| Formula | Symmetry | Theory | Volume [Å³/atom] |
|---|---|---|---|
| InAl3As2Bi2 | P3m1 | r²SCAN | 28.6 |